Computed values

With PET-MAD-S 1.6 (machine-learned potential), we obtain for Au5BiS4 (space group P-1) an arithmetic mean of the Voigt and Reuss shear moduli of 8.65 GPa, a Hill-averaged Young's modulus of 24.40 GPa, a ν (Hill average) of 0.410, a longitudinal acoustic velocity (polycrystalline average) of 2.483 km/s, a polycrystalline shear wave velocity of 0.968 km/s and an elastic-constant Debye temperature TD of 113.6 K.

Calculations on the (10-10) face of trigonal AgAl3Cu (space group P-3m1, No. 164) (film thickness 11.0 Å) with DFT (PBEsol) (remark: doubtful) yield an electronic density of states near the Fermi level (within about 0.2 eV) of 0.383 states/eV per atom.